DFT results

BEEF-vdW gives rock-salt CrN (Fm-3m) a magnetization M of 1.36 μ_B/atom.
HISS gives rhombohedral Ba1 O6 Pb2 Ru1 (R-3) (constrained to the CaRuPb2O6 lattice) a magnetization M of 0.20 μ_B/atom.